DFT results

1. hydroxylated α-Al2O3(0001) (15.3 bridging OH/nm²), C atom (in C4H12NSi; bonded to 3 H and N; one of 2 alike) of the adsorbed product of the step O-H* + SiMe2(NMe2)2 → O-SiMe2(NMe2)* + HNMe2, θ = 0.73 nm⁻²: r2SCAN ΔSCF on r2SCAN+rVV10 geometries (remark: not checked against measurements; the product may have lower forms) C 1s binding energy shift relative to C bonded to 3 H and one N in gas-phase SiMe2(NMe2)2 -0.84 eV, initial-state contribution to ΔE_B(C 1s), referenced to the C site with one N and 3 H neighbors in Si(CH3)2[N(CH3)2]2(g) -0.07 eV, C 1s ΔE_B, final-state part (ref. C bonded to 3 H and 1 N in SiMe2(NMe2)2 gas) -0.77 eV
2. clean (100) surface of MgO, C atom (bonded to 3 H and Al; one of 2 alike) of intact adsorbed AlMe2Cl, θ = 0.71 nm⁻²: PBEsol ΔSCF on r2SCAN+rVV10 geometries (remark: not checked against measurements) C 1s XPS chemical shift vs. gas-phase Al(CH3)2Cl (its C bonded to 3 H and Al) -2.04 eV
3. clean Ru(0001) surface, C atom (bonded to 3 H and N; one of 8 alike) of intact adsorbed Mo(NMe2)4, θ = 0.99 nm⁻²: RPBE ΔSCF on r2SCAN+rVV10 geometries (remark: not checked against measurements) core-level C 1s binding-energy shift (relative to C bonded to 3 H and N in gaseous Mo(NMe2)4, after adding the adsorbate-free surface's work function) -0.16 eV
4. dehydrated a-SiO2 surface carrying free OH groups (1.4 per nm²) alongside strained, exposed Si atoms, C atom (bonded to 3 H and C; 1.8 Å below the adsorbate-free surface's top heavy atom) of intact adsorbed Hf(MeCp)2Me(OMe), θ = 0.69 nm⁻²: r2SCAN ΔSCF on r2SCAN+rVV10 geometries (remark: not checked against measurements; one small patch, and a learned potential made the glass; the surface is metastable, as it has a lower form) core-level C 1s binding-energy shift (relative to C bonded to 3 H and C in gaseous Hf(MeCp)2Me(OMe)) -0.63 eV, initial-state part of the C 1s shift (relative to C bonded to 3 H and C in gaseous Hf(MeCp)2Me(OMe)) 0.30 eV, final-state (screening) part of the C 1s shift (relative to C bonded to 3 H and C in gaseous Hf(MeCp)2Me(OMe)) -0.93 eV